Co and Fe on each other's sites in Fe4CoAl2 (space group R-3m) (charge: 0) was studied in r2SCAN meta-GGA, where its E_f (close antisite pair) equals -0.03 eV.
Nb and Zr on each other's sites in ZrNb3O6 (space group R-3, no. 148) (charge: 0) was studied in r2SCAN meta-GGA, where its E_f (close antisite pair) equals 1.96 eV.
Within r2SCAN meta-GGA, La and Ta on each other's sites in monoclinic LaTaO4 (space group P2_1/c, no. 14) (charge: 0) is found to have an E_f (close antisite pair) of 3.19 eV.
N and O on each other's sites in Ti4ON3 (space group Pm-3m, no. 221) (charge: 0) was studied in r2SCAN meta-GGA, where its E_f (close antisite pair) equals -0.78 eV.
Within r2SCAN meta-GGA, Au and Ge on each other's sites in Sr3Au8Ge3 (space group Pnnm, no. 58) (charge: 0) is found to have an E_f (close antisite pair) of -0.02 eV.
Within r2SCAN meta-GGA, Ba and Si on each other's sites in orthorhombic Ba2SiO4 (space group Pnma) (charge: 0) (remark: ends as another defect, in which an exchanged atom lies far from the site that it was given) is found to have an E_f (close antisite pair) of 7.59 eV.
Within r2SCAN+rVV10, Al and Ga on each other's sites in ordered Ga0.8Al0.2Sb (space group R3m, no. 160) (charge: 0) is found to have an E_f (close antisite pair) of 0.01 eV.
Ge and Si on each other's sites in Ti2GeSi3 (space group C2221) (charge: 0) was studied in r2SCAN meta-GGA, where its E_f (close antisite pair) equals -0.03 eV.